First-principles data

1. GaAlSb2 (P3m1): MACE-MPA-0 (machine-learned potential) isotropic shear modulus μ (Hill approximation) 25.70 GPa, E_Hill 66.02 GPa, single-crystal elastic constant C11 87.12 GPa, single-crystal elastic constant C12 38.02 GPa, single-crystal elastic constant C13 27.47 GPa, single-crystal elastic constant C33 99.04 GPa
2. tetragonal NbHfSr2O6 (P4/mmm): SevenNet-0 (machine-learned potential) isotropic shear modulus μ (Hill approximation) 71.96 GPa, E_Hill 187.9 GPa